Simulation summary

a regular O atom near the interface of amorphous Al2O3 on amorphous InGaZnO4, 6.4 Å into the amorphous InGaZnO4 from interface 1, total charge +1, reaction: among the atoms of O-H, a step that breaks In-O, Zn-O and O-H and forms Zn-O and O-H by HISS + transition-state theory with a kT/h prefactor (remark: one path at one site in one model; a more direct path may be much lower; not checked against measurements) → decadic logarithm of the forward rate constant in 1/s, corrected for zero-point energy, at 125 °C 5.0, decadic logarithm of the forward rate constant in 1/s, corrected for zero-point energy, at 400 °C 8.5, decadic logarithm of the ZPVE-corrected rate constant of the reverse reaction in s⁻¹ at 125 °C 8.6, decadic logarithm of the ZPVE-corrected rate constant of the reverse reaction in s⁻¹ at 400 °C 10.6
gaseous GeCl3(OCH2CF3), name: trichloro(2,2,2-trifluoroethoxy)germane by ωB97X-D3(BJ) → shortest distance from the central germanium atom to a ligand chlorine atom 2.105 Å, maximum Ge–Cl distance (central atom to ligand) 2.115 Å, Ge–O distance 1.753 Å, smallest Cl–Ge–Cl valence angle 109 deg, largest Cl–Ge–Cl bond angle 110 deg, smallest Cl–Ge–O bond angle 106 deg
Mo(NO)_ads → Mo_ads + NO_ads on molybdenum (321) by optB88-vdW//rev-vdW-DF2 (remark: the same calculation in rev-vdW-DF2 missed its lab check; a ligand is bound by another atom than usual) → energy barrier for the surface reaction from the adsorbed initial state 0.62 eV
the gas-phase dissociation Mg(vinyl)2 → Mg(vinyl) + C2H3 by B2GP-PLYP-D3(BJ)//ωB97X-D3(BJ) (remark: not checked against measurements) → bond cleavage energy at 0 K 3.04 eV
borophosphosilicate glass (BPSG) with 3 B and 2 P atoms per 14 Si atoms (Si28B6P4O75 cell), reaction Si-O + H2O → Si-OH + H-O of one molecule with one Si-O bond, at one 1.64 Å bond picked as typical, with the attacked Si bonded to 4 O, and the leaving O to 2 Si at an angle of 128° to the bond by PBE0-D3(BJ) on r²SCAN+rVV10 geometries (remark: the same calculation in r2SCAN+rVV10 missed its lab check on reaction energies; the glass is a bond-switching model) → energy of the product minus that of the free molecule plus the empty glass 0.13 eV
alpha-quartz silicon dioxide (P3221), Ir_i center, charge +1, spin 1, about C2 symmetry, nucleus: Si with 4 O at 1.59 to 1.67 Å, 2.87 Å from the atom with the most spin, mean of 2 alike by PBEsol on HSE06 geometries → spin-up minus spin-down electron count in the atom's Voronoi cell 0.000 electrons
gaseous RhOF, name: fluorooxorhodium by binary-encounter-Bethe (BEB) theory on Hartree-Fock orbitals with an ωB97M-V threshold (remark: not checked against measurements; Hartree-Fock's electronic state may differ from DFT's) → electron-impact total ionization cross section (TICS) at 100 eV 7.05 Å², electron-impact total ionization cross section (TICS) at 200 eV 6.26 Å², electron-impact total ionization cross section (TICS) at 500 eV 4.05 Å², electron-impact total ionization cross section (TICS) at 1000 eV 2.55 Å²
amorphous TiO2 with 4.1 OH per nm², reaction O-H* + Hf(NMe2)4 → O-Hf(NMe2)3* + HNMe2 (Hf(NMe2)4 = tetrakis(dimethylamido)hafnium) at a full inhibitor layer of 3-hexyne (bound by hexyne + H* → C6H11*; 2.7 per nm²), 1.46 nm² cell by r²SCAN+rVV10 (remark: an unconfirmed saddle; one patch of a glass that a learned potential made) → interatomic distance between the reacting hydrogen and nitrogen atoms at the transition state 1.45 Å, interatomic distance between the reacting hafnium and oxygen atoms at the transition state 3.28 Å, interatomic distance between the reacting oxygen and hydrogen atoms at the transition state 1.16 Å, interatomic distance between the reacting hafnium and nitrogen atoms at the transition state 2.68 Å
an isolated pair of neutral Sc and Pd atoms, lowest electronic state found by scalar-relativistic r²SCAN → highest occupied one-electron energy level at an internuclear separation of 0.25 Å -3.99 eV, highest occupied one-electron energy level at an internuclear separation of 0.3 Å -6.66 eV, highest occupied one-electron energy level at an internuclear separation of 0.35 Å -6.15 eV, highest occupied one-electron energy level at an internuclear separation of 0.4 Å -5.09 eV, highest occupied one-electron energy level at an internuclear separation of 0.45 Å -2.05 eV, highest occupied one-electron energy level at an internuclear separation of 0.5 Å -2.55 eV
Si-doped In2O3 (Ia-3, 6.25% of In sites substituted, 1.9×10²¹ cm⁻³), periodic array of neutral dopants, site beside 6 O, at the undoped r2SCAN lattice, site symmetry -3, no spin-orbit coupling by r2SCAN (remark: not checked against measurements; another form is close in energy, and other methods may prefer it) → E_F − E_C 1.676 eV
a-InGaZnO (In:Ga:Zn = 2:1:3), O atom (neighbours Ga at 1.81 Å (which has 3 O), In at 2.12 Å (6 O), Ga at 2.12 Å (5 O); 5.46 Å from the defect) at an O vacancy holding one H (charge 0; as H on metal; the missing O was bonded to 1 In and 3 Zn; nearest metals Zn at 1.9 Å, Zn at 2.2 Å, In at 2.2 Å, Zn at 2.4 Å and Zn at 3.2 Å) by LAK on r²SCAN geometries (remark: a learned potential made the glass; it may ionize in a larger cell; this form is never the stable one in HSE06) → s contribution to the local spin moment in the PAW sphere 0.005 electrons, atomic p spin population (PAW sphere) 0.064 electrons
amorphous Al2O3 surface at a coverage of 7.2 OH per nm², C atom (bonded to 3 H and Si; C-Si 1.88 Å) of intact adsorbed SiMe2(NMe2)2, coverage 0.90 per nm² by r²SCAN+rVV10 (remark: one small patch, and a learned potential made the glass; the surface is metastable, as it has a lower form) → carbon–hydrogen bond length 1.09 Å, perpendicular height above the outermost heavy atom of the adsorbate-free substrate 2.8 Å
non-crystalline Si3N4 with 4.3 surface NH2 and 4.3 surface NH per square nanometer, reaction [C6H3N3]H* + RuO4 → [C6H3N3]ORuO2(OH)* at a full inhibitor layer of benzotriazole (bound by benzotriazole + NH2* → C6H4N3* + NH3; 3.4 per nm²), 1.16 nm² cell, gas at 10 Pa by transition-state theory on rev-vdW-DF2//r²SCAN+rVV10 (remark: not checked against measurements; its edge-sharing tetrahedra may be unusually reactive; one patch of a glass that a learned potential made; the slab has a lower form; with estimated vibrations) → activation energy of the reaction from the adsorbed state, from the local Arrhenius slope at 250 °C 0.85 eV, base-10 logarithm of the unimolecular rate constant from the adsorbed state in s⁻¹ at 250 °C 3.6, log10 of the backward rate constant (s⁻¹) at 250 °C -2.2, log10 of the reaction probability at 250 °C -8.0
wurtzite Al0.67Sc0.33N with La on 8.33% of the cation sites, (0001) film at +3% biaxial strain, one quasi-random Al28Sc16La4N48 cell by r²SCAN+rVV10 → effective coordination number of nitrogen 3.7, mean bond distance of N to its bonded neighbours 1.998 Å
amorphous InGaZnO4, O atom (bonded to 2 In, 1 Ga and 1 Zn; 3.08 Å from the defect) at an O vacancy (charge 0; the missing O was bonded to 1 In, 1 Ga and 2 Zn; nearest metals In at 1.7 Å, Zn at 1.9 Å, Zn at 2.1 Å, Ga at 2.6 Å and In at 3.3 Å) by r2SCAN (remark: such values missed their lab check; a learned potential made the glass; the sign means little, as η is near 1) → oxygen-17 quadrupolar coupling C_Q -2.11 MHz, asymmetry η_Q of the quadrupole coupling tensor 0.93
ZrOs2 (P63/mmc), r2SCAN structure by HSE06 → ρλ along the a axis at constant λ 21.1 ×10⁻¹⁶ Ω m², c-axis ρ₀λ figure of merit in the constant-mean-free-path approximation 11.7 ×10⁻¹⁶ Ω m², ρλ product (constant mean free path, from the direction-averaged conductivity) 16.7 ×10⁻¹⁶ Ω m²